Computed values

| Formula | Theory | Surface energy per unit area [J m⁻²] |
|---|---|---|
| cubic antiperovskite Mg3NP (210) surface | r2SCAN meta-GGA | 1.42 |